Calculated properties

C₆H₈N₁₀O₁₀ in P1̄, #2, +1% biaxial strain in the (001) plane, other dimensions held
functional: r²SCAN+D3(BJ)
energy relative to the unstrained cell: 0.374 meV/atom
mean in-plane stress, positive in tension: 0.611 GPa

Sn₄HfS₈Se₂ in C2/m, #12, +3% biaxial strain in the (001) plane, other dimensions held
functional: r²SCAN+D3(BJ)
energy relative to the unstrained cell: 15.93 meV/atom
mean in-plane stress, positive in tension: 3.461 GPa

PbSn4Se5 in C2/m, +1.2% biaxial strain in the (001) plane
functional: r²SCAN
energy relative to the unstrained cell: 2.424 meV/atom
mean in-plane stress, positive in tension: 1.181 GPa

Bi₄Pt₄Zr₂Hf in I4̄2m, #121, +2.25% shear strain between [100] and [001]
functional: r²SCAN
energy relative to the unstrained cell: 1.817 meV/atom
shear stress: 1.050 GPa

NbTaAs₂ in Imm2, #44, -2.4% biaxial strain in the (001) plane
functional: PET-OMat-S (machine-learned potential)
energy relative to the unstrained cell: 20.37 meV/atom
mean in-plane stress, positive in tension: -7.736 GPa

Au₂Ca₂AsSb in P3m1, #156, +2% biaxial strain in the (0001) plane
functional: r²SCAN
remark: doubtful
energy relative to the unstrained cell: 11.53 meV/atom

Cd₄KRbCs₂P₄ in C2/m, #12, -1% biaxial strain in the (010) plane
functional: PET-OMat-S (machine-learned potential)
energy relative to the unstrained cell: 1.074 meV/atom
mean in-plane stress, positive in tension: -0.560 GPa

L12 Pt3Sn in Pm-3m, -2% uniaxial strain along [111]
functional: PET-OMAD-S (machine-learned potential)
energy relative to the unstrained cell: 3.871 meV/atom
uniaxial stress, positive in tension: -3.881 GPa

V3Mo2Cr4 in P-3m1, +4.5% shear strain between [1-100] and [11-20]
functional: PET-OMat-S (machine-learned potential)
energy relative to the unstrained cell: 6.311 meV/atom
shear stress: 3.472 GPa

Ir₄ScMg in F4̄3m, #216, +1% uniaxial strain along [111]
functional: PET-OMat-S (machine-learned potential)
energy relative to the unstrained cell: 1.453 meV/atom
uniaxial stress, positive in tension: 2.743 GPa

La4Y3AlO12 in P-1, +2.4% biaxial strain in the (100) plane, other dimensions held
functional: GGA-PBEsol
energy relative to the unstrained cell: 15.23 meV/atom
mean in-plane stress, positive in tension: 7.126 GPa

VAuF₆ in R3̄, #148, +3% uniaxial strain along [0001], other dimensions held
functional: GGA-PBEsol
energy relative to the unstrained cell: 0.157 meV/atom
uniaxial stress, positive in tension: 0.712 GPa